Simulation summary

According to PBEsol+U+V, rhombohedral Sc₆WO₁₂ (space group No. 148) (element: W) has an average linear-response Hubbard U of 3.97 eV, a metal–ligand Hubbard ⟨V⟩ (LR) of 1.00 eV and a d-orbital contribution to the valence band maximum from PBEsol+U+V of 2 %.